DFT results

ωB97M-V/SMD//B3LYP-D4 with no outer waters gives Au(NO3)2⁻ (aq) (linear, singlet, ligand bound by 2 O; ligand, in any protonation state: nitrate) an Au–O(ligand) Wiberg bond index of 0.33.